When Co2Pd in I4/mcm, no. 140 is calculated with PBEsol, the density is 9.455 g/cm3, the mean nearest-neighbour distance is 2.256 Å, the a is 5.620 Å, the lattice parameter c is 4.988 Å and the average nearest-neighbor distance at the 10-coordinate Pd site is 2.514 Å. When W2Mo2S3Te5 in Pm, no. 6 (-0.75% uniaxial strain along [100]) is calculated with LDA, the m_h* (harmonic average over directions) is 2.371 m_0. We ran LDA on Cu3CS in Pmmm, no. 47 and found that its DOS near E_F (about ±0.2 eV) is 0.620 states/eV per atom. When NbMoN2 in P-6m2 is calculated with SCAN, the DOS near E_F (about ±0.2 eV) is 0.391 states/eV per atom.